Simulation summary

F on O's site in amorphous In-Ga-Zn oxide (In:Ga:Zn = 5:1:6) (at an O site originally bonded to Ga at 1.87 Å, Zn at 2.02 Å, Zn at 2.10 Å, Zn at 2.14 Å) was studied in DD-PBE0 (remark: a learned potential made the glass; not checked against measurements; one site in one model; one of its charges may have a lower form; may include the glass's own relaxation; includes a lasting rearrangement of the glass), where its (+1/-1) transition level below the conduction band equals -0.52 eV.
Within DD-PBE0 on HSE06 geometries, the Y$_\text{Ge}$–F$_\text{O}$ center in alpha-quartz germanium(IV) oxide (charge +1, spin 1/2, about C1 symmetry, nucleus: Ge with 4 O at 1.73 to 1.80 Å, 1.8 Å from the atom with the most spin) is found to have a ⁷³Ge NQCC (eQV_zz/h) of -20.5 MHz and a Voronoi spin population of the atom of -0.008 electrons.